When the YbSb2S4 (001) surface (#62) (Sb-terminated, with S and S beneath) is calculated with r2SCAN, the moment within spheres of topmost atoms (Yb) is 0.57 μB.